Crystal & Space group & Case & Functional & Density of states N(E) averaged over approximately E_F ± 0.4 eV [states/eV per atom] \\
\hline
InGaS2 & I4/mcm & neutral Ga vacancy, 32-atom supercell & GGA-PBEsol & 0.324 \\